Calculated properties

| Compound | Case | Method | d_min(Zr_ads-Cl_surf) [Å] | Largest Δr(Zr–Cl) upon adsorption [Å] |
|---|---|---|---|---|
| ZrCl4 adsorbed on chlorinated m-HfO2(-111) (2.3 nm⁻² terminal Cl, 6.9 nm⁻² bridging Cl) | molecular adsorption, coverage 0.76 nm⁻² | r2SCAN+rVV10 | 2.84 | 0.040 |